Computed values

When a surface Hf atom (bonded to 6 O, and to Br of the adsorbate; 1.6 Å below the adsorbate-free surface's top heavy atom; one of 3 alike) beside reacted SiBr4 (split into Br3Si (on Hf and O) and Br (on Hf)) on hydroxylated monoclinic HfO2(-111), with 2.3 terminal OH and 2.3 bridging OH per nm² (coverage 0.76 per nm²) is calculated with HSE06 ΔSCF on r2SCAN+rVV10 geometries (remark: its lab check passed, but had no case like this; its calibration, in a metal, may not carry over; other products may be lower; less sure for a transition metal in a compound), the Hf 4f7/2 core-level binding energy (CLBE, from the surface's pre-adsorption vacuum level, aligned to one measured peak) is 21.61 eV.